Computed values

LC-ωPBE-D3(BJ)/SMD//B3LYP-D4 predicts that the aqueous reaction with reactants HOCl and GeH(OH)2(SiH3) and products HCl and GeH(OH)2(OSiH3) (undissociated species, c = 1 mol/L, pure H2O as implicit solvent only) (remark: checked against only a few measurements) has a Gibbs energy of reaction at 25 °C of -368.2 kJ/mol. r²SCAN-D4/SMD//B3LYP-D4 gives the aqueous reaction with reactants NH2OH and Ge(OH)3(SiH3) and products Ge(OH)3(ONH2) and SiH4 (undissociated species, c = 1 mol/L, pure H2O as implicit solvent only) (remark: checked against only a few measurements) a Gibbs energy of reaction at 25 °C of -16.6 kJ/mol. r²SCAN-D4/SMD//B3LYP-D4 gives the aqueous reaction with reactants S(O)2(OH)(OOH) and SiH(GeH3)3 and products H2SO4 and Si(OH)(GeH3)3 (undissociated species, c = 1 mol/L, pure H2O as implicit solvent only) (remark: checked against only a few measurements) a Gibbs energy of reaction at 25 °C of -407.7 kJ/mol. LC-ωPBE-D3(BJ)/SMD//B3LYP-D4 predicts that the reaction HF + TiF3(OSi(OH)3) → Si(OH)4 + TiF4 in aqueous solution (undissociated species, c = 1 mol/L, pure H2O as implicit solvent only) (remark: checked against only a few measurements; the continuum hydrates HF too weakly) has a Gibbs energy of reaction at 25 °C of -28.6 kJ/mol. r²SCAN-D4/SMD//B3LYP-D4 predicts that the aqueous reaction with reactants H2O2 and Hf(OH)3(NHHfF3) and products HfF3(OOH) and Hf(OH)3(NH2) (undissociated species, c = 1 mol/L, pure H2O as implicit solvent only) (remark: checked against only a few measurements) has a Gibbs energy of reaction at 25 °C of -61.7 kJ/mol. ωB97M-V/C-PCM//B3LYP-D4 gives the aqueous reaction HF + In(OH)2(NHInCl2(H2O))(H2O) → In(OH)2(NH2)(H2O) + InFCl2(H2O) (undissociated molecules at 1 mol/L in pure water, no explicit solvent) (remark: checked against only a few measurements) a Gibbs energy of reaction at 25 °C of -19.8 kJ/mol. ωB97M-V/C-PCM//B3LYP-D4 predicts that the aqueous reaction SiH2(NH2)2 + H2O → SiH(OH)(NH2)2 + H2 (undissociated molecules at 1 mol/L in pure water, no explicit solvent) (remark: checked against only a few measurements) has a Gibbs energy of reaction at 25 °C of -95.6 kJ/mol. ωB97M-V/SMD//B3LYP-D4 gives the aqueous reaction H3PO4 + Al(OH)2(NHAlF2(H2O))(H2O) → P(O)(OH)2(OAlF2(H2O)) + Al(OH)2(NH2)(H2O) (undissociated species, c = 1 mol/L, pure H2O as implicit solvent only) (remark: checked against only a few measurements) a Gibbs energy of reaction at 25 °C of -62.8 kJ/mol and an electronic energy of reaction of -64.0 kJ/mol. DLPNO-CCSD(T)/CBS//B3LYP-D4 plus ωB97M-V/SMD solvation predicts that the aqueous reaction Si(OH)3(OB(OH)2) + H2O2 → B(OH)3 + Si(OH)3(OOH) (undissociated molecules at 1 mol/L in pure water, no explicit solvent) (remark: checked against only a few measurements) has a Gibbs energy of reaction at 25 °C of 13.2 kJ/mol. ωB97M-V/SMD//B3LYP-D4 predicts that the aqueous reaction Si(CH3)3(NHSiF3) + H2O → Si(CH3)3(NH2) + SiF3(OH) (undissociated molecules at 1 mol/L in pure water, no explicit solvent) (remark: checked against only a few measurements) has a Gibbs energy of reaction at 25 °C of -18.8 kJ/mol and an electronic energy of reaction of -0.5 kJ/mol. ωB97M-V/SMD//B3LYP-D4 predicts that the aqueous reaction Si(CH3)2(OSiH3)(C(CH3)3) + H2O → Si(OH)(CH3)2(C(CH3)3) + SiH3(OH) (undissociated species, c = 1 mol/L, pure H2O as implicit solvent only) (remark: checked against only a few measurements) has a Gibbs energy of reaction at 25 °C of 8.1 kJ/mol and an electronic energy of reaction of 23.8 kJ/mol. DLPNO-CCSD(T)/CBS//B3LYP-D4 plus ωB97M-V/SMD solvation predicts that the aqueous reaction with reactants HF and GeF(OH)(GeH3)2 and products GeH4 and GeF2(OH)(GeH3) (undissociated species, c = 1 mol/L, pure H2O as implicit solvent only) (remark: checked against only a few measurements; the continuum hydrates HF too weakly) has a Gibbs energy of reaction at 25 °C of -44.2 kJ/mol.